Calculated properties

tetragonal Ba<sub>2</sub>Ca<sub>2</sub>SbBiS (space group I4mm, tetragonal) was studied in HSE, where its E<sub>form</sub> equals -1.50 eV/atom.

the (1 0 0) tetragonal CoNi<sub>2</sub>Zn surface (space group I4/mmm, tetragonal) (7.1 Å film) was studied in r²SCAN (remark: doubtful), where its DOS spin polarization near E<sub>F</sub> equals -63.55 %.